Computed values

At the DFT-r2SCAN level, interstitial W in wurtzite GaN (P63mc) (charge 0) (remark: such values missed their lab check; metastable, as the same atoms form a lower defect) shows an initial-state N 1s binding-energy shift from the perfect crystal (one atom 1.8 Å from the defect's centre) of -0.41 eV, an initial-state N 1s binding-energy shift from the perfect crystal (one atom 2.2 Å from the defect's centre) of -0.16 eV, an initial-state N 1s binding-energy shift from the perfect crystal (one atom 2.3 Å from the defect's centre) of -0.10 eV, an initial-state N 1s binding-energy shift from the perfect crystal (mean over 2 atoms 3.0 Å from the defect's centre) of -0.11 eV, an initial-state N 1s binding-energy shift from the perfect crystal (mean over 2 atoms 3.5 Å from the defect's centre, the lower in value of 2 sorts there) of -0.11 eV and an initial-state N 1s binding-energy shift from the perfect crystal (one atom 3.5 Å from the defect's centre, the higher in value of 2 sorts there) of -0.06 eV.
At the DFT-r2SCAN level, the Si_B-Si_B associate in hexagonal BN (at the experimental lattice parameters, charge state 0) (remark: such values missed their lab check) shows an initial-state N 1s binding-energy shift from the perfect crystal (one atom 3.3 Å from the defect's centre) of -0.83 eV, an initial-state N 1s binding-energy shift from the perfect crystal (one atom 3.7 Å from the defect's centre) of -0.82 eV and an initial-state N 1s binding-energy shift from the perfect crystal (one atom 3.9 Å from the defect's centre) of -0.92 eV.
According to DFT-r2SCAN, the V_N-Ca_Al associate in AlN (charge state 0) (remark: such values missed their lab check) has an initial-state N 1s binding-energy shift from the perfect crystal (mean over 2 atoms 2.7 Å from the defect's centre, the lower in value of 2 sorts there) of -0.95 eV, an initial-state N 1s binding-energy shift from the perfect crystal (one atom 2.7 Å from the defect's centre, the higher in value of 2 sorts there) of -0.74 eV, an initial-state N 1s binding-energy shift from the perfect crystal (one atom 2.8 Å from the defect's centre) of 0.57 eV, an initial-state N 1s binding-energy shift from the perfect crystal (mean over 4 atoms 3.2 Å from the defect's centre) of 0.32 eV and an initial-state N 1s binding-energy shift from the perfect crystal (mean over 2 atoms 3.6 Å from the defect's centre) of 0.28 eV.